Calculated properties

At the r²SCAN level, InAu4PdSr in I-4m2 shows a mean Bader atomic volume of strontium of 17.2 Å3, a mean Bader atomic volume of palladium of 18.1 Å3, a mean Bader atomic volume of gold of 22.4 Å3 and a mean Bader atomic volume of indium of 16.5 Å3.
According to r2SCAN+U+rVV10, CrScI6 in P-31m has a modulus of the Cr atomic spin moment with SO coupling of 3.20 μB.